DFT results

crystal	case	method	remark	net growth per cycle (GPC) of Rh at 200 °C [atoms/nm²]
Rh growth on Rh(111) by thermal ALD, half-cycle A: RhH(PF3)4, half-cycle B: CH3OH	doses: 10 Pa for 2 s then 100 Pa for 10 s, with 5 s purges	a mean-field microkinetic model on rev-vdW-DF2 (worse than guessing on published processes)	this model missed its lab check; self-limited growth, with solid C favoured; the precursor alone deposits more if its residues can form a compound; growth that counts as self-limited may still rise with the dose	1.1